{"formula": "NbS₂Br₂", "case": "iodine-for-bromine substitution (I_Br) in a sheet, 1 out of 12", "xc": "r2SCAN+D3(BJ)-ATM", "CBM depth below vacuum [eV]": 3.96}